Calculated properties

Within r2SCANh, Zn2TeSe [P-4m2] (remark: doubtful: it includes the strain energy of another functional's geometry) is found to have a mixing enthalpy with respect to F-43m ZnTe and F-43m ZnSe of 25.34 meV atom⁻¹.